Computed values

Q: What does r²SCAN+rVV10 give for layered hexagonal (held flat) GaN with Zn on 16.7% of the cation sites and Hf on 16.7% of the cation sites (clamped to the wurtzite phase's (0001) plane at 0% biaxial strain, one quasi-random Ga32Zn8Hf8N48 cell)?
A: The effective coordination number (ECN) of N is 3.2 and the mean interatomic distance from N to its bonded neighbors is 1.899 Å.